Computed values

## rhombohedral Ni<sub>2</sub>Co<sub>2</sub>Ru (No. 166), (0001) plane strained biaxially by +0.8%
HISS results
calculated band gap: 0.00 eV

## cubic AlCoRuHf (No. 216)
LAK results
calculated band gap: 0.20 eV

## tetragonal BiCd<sub>4</sub>Na<sub>2</sub>K<sub>2</sub>As<sub>3</sub> (No. 107)
LDA results
remark: doubtful: it includes the strain energy of another functional's geometry
energy of mixing ΔE<sub>mix</sub> (reference states: KNaCd<sub>2</sub>Bi<sub>2</sub> and KNaCd<sub>2</sub>As<sub>2</sub>, both in space group P4mm): 17.96 meV/atom

## monoclinic ScSb<sub>2</sub>Se<sub>2</sub>S<sub>2</sub>Br (No. 12)
r²SCAN results
reciprocal of the direction-averaged inverse hole effective mass: 0.477 m0
ω<sub>max</sub>(Γ) of the simulation cell: 293.4 cm^-1
energy of mixing ΔE<sub>mix</sub> (reference states: ScSb<sub>2</sub>S<sub>4</sub>Br and ScSb<sub>2</sub>Se<sub>4</sub>Br, both in space group C2/m): -15.55 meV/atom